Simulation summary

According to r2SCAN with semicore states, an O atom (bonded to 1 In, 1 Ga and 2 Zn at 1.91 to 2.17 Å) in low-density amorphous InGaZnO4 (5.24 g/cm³) (defect-free, melt-quenched sample 6) (remark: such values missed their lab check; a learned potential made the glass; the sign means little, as η is near 1) has an oxygen-17 quadrupolar coupling C_Q of 2.80 MHz.

According to LAK on r2SCAN geometries, an O atom (bonded to 4 In; 2.96 Å from the defect) (the lower in coupling of 2 such) at an O vacancy (charge 0; the missing O was bonded to 3 In; nearest metals In at 1.7 Å, In at 2.1 Å, In at 2.1 Å, In at 3.1 Å and In at 3.6 Å) in amorphous phase of In-Ga-Zn-O with 10:1:1 cation stoichiometry (remark: such values missed their lab check; a learned potential made the glass; the sign means little, as η is near 1) has an oxygen-17 quadrupolar coupling C_Q of -1.24 MHz.

At the LAK on r2SCAN geometries level, an O atom (bonded to 3 In and 1 Zn; 3.02 Å from the defect) at interstitial H (charge -1; as H on metal; nearest metals Zn at 1.6 Å, In at 2.1 Å, In at 2.3 Å, Zn at 2.6 Å and Zn at 3.1 Å) in amorphous In-Zn oxide (In:Zn = 1:1) (remark: such values missed their lab check; a learned potential made the glass; usually not the lowest form at this charge; includes a lasting rearrangement of the glass) shows an oxygen-17 quadrupolar coupling C_Q of 1.86 MHz.

According to LAK on r2SCAN geometries, an O atom (bonded to 1 In and 2 Zn at 1.95 to 2.05 Å) in amorphous phase of In-Ga-Zn-O with 1:1:2 cation stoichiometry (defect-free, melt-quenched sample 6) (remark: such values missed their lab check; a learned potential made the glass) has an oxygen-17 quadrupolar coupling C_Q of 5.03 MHz.

At the LAK on r2SCAN geometries level, an O atom (bonded to 3 Ga at 1.84 to 1.94 Å) (the higher in coupling of 2 such) in amorphous Ga2O3 (defect-free, quenched sample 4) (remark: such values missed their lab check; a learned potential made the glass) shows an oxygen-17 quadrupolar coupling C_Q of 5.34 MHz.

According to LAK on r2SCAN geometries, an O atom (bonded to 3 In and 1 Ga; 3.83 Å from the defect) at an O vacancy holding two H (charge 0; as two H on metals; the missing O was bonded to 1 In and 2 Ga; nearest metals Ga at 1.9 Å, Ga at 2.0 Å, In at 2.2 Å, In at 3.5 Å and Ga at 3.7 Å) in amorphous InGaO_x (In/Ga = 1/1) (remark: such values missed their lab check; a learned potential made the glass; the sign means little, as η is near 1) has an oxygen-17 quadrupolar coupling C_Q of -2.27 MHz.

At the HSE06 on r2SCAN geometries level, an O atom (bonded to 1 In and 3 Zn at 1.89 to 2.15 Å) in amorphous In-Ga-Zn oxide (In:Ga:Zn = 3:1:2) (defect-free, quenched sample 1) (remark: such values missed their lab check; a learned potential made the glass) shows an oxygen-17 quadrupolar coupling C_Q of 0.48 MHz.

At the LAK on r2SCAN geometries level, an O atom (bonded to 2 In, 1 Ga and 1 Zn at 1.90 to 2.37 Å) in amorphous phase of In-Ga-Zn-O with 2:1:2 cation stoichiometry (defect-free, melt-quenched sample 4) (remark: such values missed their lab check; a learned potential made the glass) shows an oxygen-17 quadrupolar coupling C_Q of -2.60 MHz.